[HSE06 on r2SCAN geometries] amorphous InGaZnO₄, In atom (bonded to 5 O; 3.47 Å from the defect) at interstitial H (charge -1; as H on metal; nearest metals Zn at 1.6 Å, Zn at 1.7 Å, Zn at 3.0 Å, Ga at 3.1 Å and Zn at 3.2 Å) (remark: such values missed their lab check, which had only other elements; a learned potential made the glass; usually not the lowest form at this charge): quadrupole coupling C_Q of ¹¹⁵In = 283 MHz